Simulation summary

* tetragonal Zn₃PtSr₂Ge₄ (P4̄m2), Ge_Zn⁰ (5-fold site), 30-atom simulation cell, with respect to the elemental phases: DFT-PBEsol ΔEf 0.30 eV
* monoclinic AlGaIn₂Se₆ (010) (C2/c), slab thickness = 8.2 Å: DFT-PBEsol conduction band minimum below the vacuum level 5.12 eV
* SnO2 (Fd-3m), (001) surface, 11.2 Å film: HSE06@PBE ionization energy 7.54 eV; vs experimental value: SnO2 (P42/mnm): ionisation energy 7.9 eV (valence band maximum relative to vacuum)
* orthorhombic Zn₃Zr₂ (Fdd2): hybrid DFT (HSE06) (remark: doubtful: it includes the strain energy of another functional's geometry) ΔEf -0.23 eV per atom
* tetragonal InAg₈ (001) (I4/mmm), slab thickness = 8.3 Å: DFT-PBEsol workfunction 4.42 eV
* triclinic Al₂Tl₂Li₄Se₃S₅ (P1): DFT (r2SCAN) (remark: doubtful) hole effective mass (harmonic mean over directions) 0.598 m_0
* rhombohedral Zn₃AuMg₂ (R3̄m): OFR2 (remark: doubtful: it includes the strain energy of another functional's geometry) ΔEf -0.26 eV per atom
* tetragonal Ge₃C₂ (I4̄m2), V_Ge⁰ (site 1 of 4), 50-site supercell: DFT (r2SCAN) avg. 1NN radial relaxation around the defect (+ outward, − inward) 0.186 Å, max. displacement of host atoms 0.191 Å
* Heusler AlFe₂Mn: PBEsol+DMFT (remark: not the ground state) largest persistent d-electron local moment in the paramagnet 2.323 Bohr magnetons, maximum instantaneous local moment of a d shell 2.787 Bohr magnetons
* monoclinic FeMn₂ (001) (C2/c), slab thickness = 9.8 Å: DFT (r2SCAN) γ_surf 3.05 J/m²
* orthorhombic Co₁₀RhIr₅ (C222): DFT-PBEsol average DOS within approximately ±0.4 eV of the Fermi level 1.472 states/eV per atom, near-EF spin polarization -8.91 %, highest spin moment of any atom 1.331 Bohr magnetons, enthalpy of mixing ΔH_mix from the I4̄m2 end members Rh₃Co₅ and Ir₃Co₅ -1.479 meV/atom
* CrPdP (P-62m), (10-10) surface, 5.5 Å film: hybrid DFT (HSE06) (remark: doubtful: it includes the strain energy of another functional's geometry) γ_surf 1.30 J/m²
* Sr2HfTiO6 (C2/m): DFT (r2SCAN) unit cell dimension a 9.775 Å, cell length b 5.653 Å, lattice parameter c 5.680 Å
* Pt5S8Se2 (P-3m1), Sb substituting for S (site 1 of 4), 1 in 24: HSE06+D3(BJ) calculated largest gap near EF 0.269 eV, calculated E_LUMO − E_HOMO 0.000 eV
* tetragonal ZnLi₃Co₈Ge₄ (I4/mmm): HSEsol calculated band gap Eg 0.00 eV
* hexagonal NiTiGe (P6̄2m): DFT (LDA) average DOS within approximately ±0.4 eV of the Fermi level 0.734 states/eV per atom